Calculated properties

Task: estimate the ωB97X-D3(BJ) result for gaseous WI3⁺ (triplet, cation of: tungsten triiodide) (remark: a ground state's spin is unsure).
Answer: harmonic wavenumber (mode 1 of 6 in ascending order) 26 cm-1, harmonic wavenumber (mode 2 of 6 in ascending order) 28 cm-1, harmonic wavenumber (mode 3 of 6 in ascending order) 53 cm-1, harmonic wavenumber (mode 4 of 6 in ascending order) 213 cm-1, harmonic wavenumber (mode 5 of 6 in ascending order) 266 cm-1 and harmonic wavenumber (mode 6 of 6 in ascending order) 283 cm-1

Q: What does HSE06 hybrid DFT give for magnesium substituting for aluminum (MgAl) in monoclinic InAl7N8 (#8) (ordered compound, not a random alloy, Wyckoff site 2a, 4 × N at d_avg = 1.91 Å)?
A: The distance from the Mg atom to its nearest neighbour, N (charge -1) is 2.03 Å and the displacement of the Mg atom from the lattice site (charge -1) is 0.01 Å.

Q: What does r²SCAN+rVV10 give for a C atom (in C9H15Pt; bonded to H, 2 C and Pt, and to Ru of the surface; C-C 1.46 to 1.48 Å, C-Pt 2.41 Å, C-surface Ru 2.32 Å; one of 2 alike) of the adsorbed product of the step Pt(MeCp)Me3 → C9H15Pt* + H* (Pt(MeCp)Me3 dissociates at a C-H bond of the ring's methyl) on Ru(0001) (clean surface) (0.99 nm⁻² coverage) (remark: the product may have lower forms)?
A: The bond length C-H is 1.08 Å and the height above the adsorbate-free surface's top heavy atom is 2.2 Å.

Task: estimate the r²SCAN-D4//rev-vdW-DF2 result for solid Hf(C8H14NO2)2(OiPr)2 (C8H14NO2 has SMILES CCN(CC)C(=O)C=C(C)[O-]) (molecular solid, P21/c, 4 f.u. per primitive cell, assumed isostructural with the zirconium analogue) (remark: the same calculation in rev-vdW-DF2 missed its lab check on differences between like compounds).
Answer: static sublimation energy (no vibrations) 163.0 kJ/mol, sublimation enthalpy at 298 K (estimated as the static energy minus 2RT) 158.1 kJ/mol and D4 dispersion part of the static sublimation energy 95.3 kJ/mol

Task: estimate the PBEsol ΔSCF on r²SCAN+rVV10 geometries result for a C atom (bonded to H, O and 2 C) of intact adsorbed AlMe2(OiPr) on bare NiAl(110) (coverage 1.08 per nm²) (remark: its lab check passed, but had no case like this).
Answer: core-level C 1s binding energy (from the Fermi level, calibrated to one measured line) 286.12 eV

Q: What does r²SCAN+rVV10 give for the reaction O-[C4H12NSi]* + Hf(NMe2)4 → O-Hf(NMe2)3* + [C4H12NSi]NMe2 (Hf(NMe2)4 = tetrakis(dimethylamido)hafnium) at a full inhibitor layer of bis(dimethylamino)dimethylsilane (bound by SiMe2(NMe2)2 + H* → SiC4H12N* + C2H7N; 0.7 per nm²) on methylated amorphous SiO2 with 2.8 × 10¹⁴ Si-CH3/cm² and 1.4 × 10¹⁴ OH/cm² (SiOCH model) (surface cell area 1.45 nm²) (remark: one patch of a glass that a learned potential made; the slab may have a lower form)?
A: The Bader charge of the reacting O atom at the transition state is -1.67 e, the Bader charge of the reacting Si atom at the transition state is 3.05 e, the Bader charge of the reacting Hf atom at the transition state is 2.43 e and the Bader charge of the reacting N atom at the transition state is -1.28 e.

Task: estimate the DFT (PBEsol) result for interstitial C at the coincidence interface of tetragonal MoSi2(110) with bcc Ta(110) (area per solute 1.06 nm², surface cell ratio 3:7, relative rotation 24.7°, residual Ta strain 1.4% / -3.1%) (remark: not checked against measurements; an idealized interface, with no sites tried inside the Ta).
Answer: segregation energy from an interstitial site in bulk MoSi2 (negative if bound) (most stable site) -4.73 eV

Q: What does r²SCAN-D4//PBE0-D3(BJ) give for the gas-phase reaction In(MeCp) → In + MeCp (remark: not checked against measurements; spin-orbit coupling is treated only roughly)?
A: The bond dissociation enthalpy at 298 K is 288.4 kJ/mol.

Q: What does ωB97M-V//ωB97X-D3(BJ) give for the gas-phase dissociation AlH2(iPr) → AlH2 + iPr (remark: not checked against measurements)?
A: The bond dissociation energy at 0 K is 3.08 eV.

Task: estimate the optB88-vdW on rev-vdW-DF2 geometries result for an ordered monolayer of the thiol C8H18S (R-SH → RS* + ½ H2, R = octyl) on unmodified copper (111) (surface density 4.55 molecules per nm², 1 in each cell) (remark: not checked against measurements; noisy by about 0.05 eV).
Answer: work function of the uncoated surface 5.09 eV

Task: estimate the r²SCAN+rVV10 result for zirconium-doped wurtzite Al0.75Sc0.25N (18.8% of the cation sites) with 6.25% compensating cation vacancies (cell and ions relaxed to zero stress, single Al24Sc12Zr9N48 SQS cell) (remark: this method missed its lab check).
Answer: electromechanical coupling kt² 23.5 %

Q: What does ωB97M-V without VV10//ωB97X-D3(BJ) give for gaseous ZrCl4(NMe3) (name: tetrachloro(trimethylamine)zirconium)?
A: The dipole moment is 6.00 D.